Calculations on a V_Na^{×} center in hexagonal AlCa3Na3Sb4 (space group P6_3mc) (44-atom cell, chemical potentials of the pure elements) with MACE-MPA-0 (machine-learned potential) yield a formation enthalpy of 1.02 eV.